Al3GaSc12 (P4/mmm), V_Al× center (site 2 of 2), 32-site supercell by r2SCAN => density of states N(E) averaged over approximately EF ± 0.4 eV 1.429 states/eV per atom